First-principles data

Crystal & Space group & System & Functional & Remark & Result \\
\hline
Au$_{2}$Ba$_{4}$SbP & No. 10 & - & DFT (PBEsol) & doubtful & electron effective mass 0.22 m_0 \\
alpha′-InAg$_{3}$ & - & +2.4% uniaxial deformation along [111] & hybrid DFT (HSE06) & - & DOS near E$_{F}$ (about ±0.2 eV) 0.250 states/eV per atom; mean Fermi speed 14.48 10⁵ m/s \\
NiPd$_{4}$Co$_{3}$ & No. 25 & -1% uniaxial deformation along [010] & EAM (force field) & - & volume per atom 13.1 Å³/atom \\
ReSnNb$_{2}$Se$_{8}$ & No. 8 & ε = +2.25% along [010], all other strain components zero & r2SCAN+rVV10 & - & elastic strain energy 4.391 meV per atom; σ (uniaxial, tension positive) 2.770 GPa \\
ordered W$_{0.5}$Mo$_{0.5}$O$_{2}$ & No. 38 & - & r2SCAN+rVV10 & - & formation energy -2.09 eV/atom \\
Al$_{5}$Cu$_{2}$ & No. 139 & (100) plane strained biaxially by -1.5% & v2-sregTM & - & calculated band gap 0.00 eV \\
BiAlTe & No. 62 & - & GW (G₀W₀@HSE06) & - & calculated band gap 1.65 eV \\
HgCd$_{7}$S$_{6}$Se$_{2}$ & No. 156 & - & SevenNet-0 (machine-learned potential) & - & B$_{0}$ 48 GPa \\
C20H20S2 & P-1 & at 0.5 GPa & r2SCAN+D3(BJ) & - & electron effective mass 2.47 m_0 \\
TaNb2Si6 & I212121 & I212121 order with 67% unlike pairs & DFT (PBEsol) & - & longitudinal sound speed in the polycrystalline material 7.538 km s⁻¹; aggregate shear-wave velocity V$_{S}$ 4.669 km s⁻¹; Debye temperature Θ$_{D}$ from the average sound velocity 630.6 K \\
Co$_{7}$Mo$_{3}$W$_{2}$Ta & No. 160 & - & PBEsol+DMFT & - & largest long-lived d-shell local moment in the paramagnetic state 0.491 μB; maximum instantaneous local moment of a d shell 1.786 μB; QP mass enhancement 1.392 \\
SnInCo & No. 216 & - & DFT (LDA) & - & DOS near E$_{F}$ (about ±0.2 eV) 0.702 states/eV per atom; mean Fermi speed 5.895 10⁵ m/s \\
In2AsPS6 & Pmmm & - & hybrid DFT (HSE06) & - & calculated band gap 1.93 eV \\
RuKO$_{3}$ & No. 148 & (0001) plane strained biaxially by +3% & DFT (r2SCAN) & doubtful & elastic strain energy 23.56 meV per atom \\
TaSrSb$_{2}$ & No. 166 & - & DFT (r2SCAN) & - & volume per atom 28.1 Å³/atom \\
AlSeF & P-1 & - & rev-vdW-DF2 & - & volume per atom 19.1 Å³/atom \\
AlIrLi2 & I4/mmm & on the lattice of MgIrLi2 & DFT (PBEsol) & doubtful & DOS near E$_{F}$ (about ±0.2 eV) 0.403 states/eV per atom; mean Fermi speed 6.428 10⁵ m/s \\
SnV & No. 139 & - & DFT (r2SCAN) & - & volume per atom 19.1 Å³/atom \\
Al$_{2}$Ir$_{3}$Mo & No. 123 & - & hybrid DFT (HSE06) & doubtful: it includes the strain energy of another functional's geometry & formation energy -0.89 eV/atom \\
In$_{3}$S$_{4}$ & No. 227 & - & BLYP & - & DOS near E$_{F}$ (about ±0.4 eV) 0.336 states/eV per atom \\
AuCl$_{3}$ & No. 14 & shear strain of +1.5% between the [001] and [010] directions & HSE06+D3(BJ) & - & calculated band gap 2.37 eV \\
Ga$_{3}$In$_{2}$P$_{4}$Sb & No. 160 & -3% uniaxial deformation along [11$\bar{2}$0] & DFT (PBEsol) & - & elastic strain energy 6.247 meV per atom; σ (uniaxial, tension positive) -2.955 GPa \\
Ag$_{2}$MgBaAs$_{2}$O$_{8}$ & No. 147 & - & N12 & - & volume per atom 13.4 Å³/atom \\
Ac$_{2}$O$_{3}$ & No. 164 & (0001) plane strained biaxially by -2% & DFT (r2SCAN) & - & hole effective mass (harmonic mean over directions) 1.175 m_0; elastic strain energy 10.50 meV per atom; average in-plane normal stress (+ tensile, − compressive) -4.581 GPa \\
Pb7S5Se2 & R-3m & at 2 GPa & DFT (r2SCAN) & - & volume change -3.251 % \\
InFe$_{3}$Mg$_{2}$ & No. 166 & - & DFT (LDA) & - & calculated band gap 0.00 eV \\
PtSn$_{3}$SSe$_{7}$ & No. 8 & - & r2SCAN+rVV10 & - & formation energy -0.45 eV/atom \\
WAs$_{2}$ & No. 12 & (001) biaxial strain, ε$_{∥}$ = +2.4%, ε$_{⊥}$ = 0 & DFT (r2SCAN) & - & ⟨d$_{NN}$⟩ 2.590 Å; shortest As–neighbor distance in the first coordination shell 2.508 Å; d$_{max}$ from As to its first coordination shell 3.028 Å \\
RbTl$_{2}$AsF$_{6}$ & No. 225 & - & LAK & - & formation energy -2.29 eV/atom \\
Ag$_{6}$CaGe$_{2}$ & No. 123 & in the CaAg$_{6}$Sn$_{2}$ lattice & hybrid DFT (HSE06) & - & calculated band gap 0.00 eV \\
Sn$_{2}$Cr & No. 180 & (0001) biaxial strain, ε$_{∥}$ = +1.5%, ε$_{⊥}$ = 0 & r2SCAN+SOC & - & calculated band gap 0.00 eV \\
PtSnZrS$_{6}$ & No. 163 & - & SCAN+rVV10 & - & formation energy -0.90 eV/atom \\